DFT results

| formula | space group | case | method | result | expt. |
|---|---|---|---|---|---|
| FeCoPd | I4mm | neutral Pd vacancy (V_Pd), periodic cell with 27 atoms | GGA-PBE | density of electronic states g(E) within roughly 0.4 eV on either side of the Fermi level 0.956 states/eV per atom; spin polarization near EF -65.24 %; net spin magnetic moment per cell 44.6 Bohr magnetons; largest atomic spin magnetic moment 2.930 Bohr magnetons | - |
| tetragonal WSi₂ | I4/mmm | (110) surface plane, slab thickness = 11.3 Å | GGA-PBEsol | density of electronic states g(E) within roughly 0.2 eV on either side of the Fermi level 0.473 states/eV per atom | - |
| SrZn₂As₂ | P3̄m1 | (112̄0) surface plane, slab thickness = 4.3 Å | GLLB-SC | calculated smallest direct gap 2.772 eV | - |
| CuSe₂ | Pnnm | (010) surface plane, slab thickness = 12.5 Å | GGA-PBEsol | density of electronic states g(E) within roughly 0.2 eV on either side of the Fermi level 0.524 states/eV per atom | - |
| Si | C2/m | (001) surface plane, 20.4 Å thick hydrogen-passivated film | HSE06@PBE | calculated smallest direct gap 1.414 eV | bulk Si (Fd-3m): smallest direct gap = 3.4 eV (298 K, at Γ) |
| Sn₃Ge₅ | P4̄3m | - | WC | density of electronic states g(E) within roughly 0.4 eV on either side of the Fermi level 0.099 states/eV per atom | - |
| BaCdPF | P4/nmm | - | HSE06 hybrid DFT | calculated smallest direct gap 1.909 eV | - |
| Co₃Zn₂O₈ | P6₃mc | - | GGA-PBEsol | calculated HOMO-LUMO energy gap ΔEHL 0.081 eV | - |
| SnGe₃ | R3m | (112̄0) surface plane, 6.3 Å thick hydrogen-passivated film | GGA-PBEsol | VBM depth below vacuum 4.60 eV | - |
| La₄N₂S₃ | Pnnm | (100) surface plane, slab thickness = 13.6 Å | r2SCAN+D3(BJ) | VBM depth below vacuum 3.02 eV | - |
| HfSnS₂Se₂ | Cm | Cl atom occupying a Se lattice site (Cl_Se) (site 3 of 3), Cl doping level: 12.5% | GGA-PBEsol | lattice constant a 12.94 Å; cell length b 7.460 Å; lattice constant c 7.307 Å; ⟨d⟩ from the doped site to its 3 NNs 2.759 Å; lattice volume change on a per-atom basis 0.991 % | - |
| In₆GaAlN₈ | P3m1 | neutral N vacancy (V_N) (site 1 of 4), periodic cell with 32 atoms | GGA-PBEsol | average outward relaxation of the first-neighbor shell around the defect -0.014 Å; maximum host-atom displacement Δr_max 0.321 Å | - |
| Ti₂CrN₃ | Immm | - | PET-OMat-S (machine-learned potential) | bulk elastic modulus 241 GPa | - |
| FeCl₃ | - | Zr atom occupying a Fe lattice site (Zr_Fe) in a sheet, 1-in-8 replacement | GGA-PBE | lattice constant a 6.241 Å; distance between the outermost atomic planes 2.857 Å; ⟨d⟩ from the doped site to its 6 NNs 2.483 Å; relative change in area per atom 1.526 % | - |
| NiCuAl₂ | P4/mmm | (110) surface plane, slab thickness = 4.1 Å | SevenNet-0 (machine-learned potential) | surface energy γ 1.23 J/m^2 | - |
| B27 TiSi | - | (100) surface plane, slab thickness = 9.7 Å | GGA-PBEsol | electron work function 3.02 eV | - |